First-principles data

Crystal & Space group & Case & Functional & Remark & Result \\
\hline
InGaZnO$_{4}$ (IGZO) & P2/m & substitutional Os on the Ga site, cation-ordered structure, total magnetic moment 2 μB for q = +1 and 3 μB for q = 0 & HSE06 & - & transition level ε(0/+) measured from the VBM 2.80 eV; transition level ε(0/+) measured down from the CBM 0.22 eV \\
YAG (YAG) & - & substitutional Zn on the Al site, at the 24d position, 4 × O at ⟨d⟩ = 1.77 Å & HSE06 & the host's gap may be too narrow; not checked against measurements & transition level ε(-/2+) measured from the VBM 0.83 eV; transition level ε(-/2+) measured down from the CBM 5.46 eV \\